Simulation summary

formula & system & functional & remark & shortest B–Al interatomic distance [Å] & shortest B–Sc interatomic distance [Å] & increase in normal expansion over the pure, solute-free grain boundary [Å] \\
\hline
interstitial B at the L1_2 Al3Sc Σ5 (210)[001] symmetric tilt grain boundary & segregant areal density 2.68 nm^-2 & r2SCAN & the solute changed the boundary's structure & 2.21 & 2.52 & 0.04 \\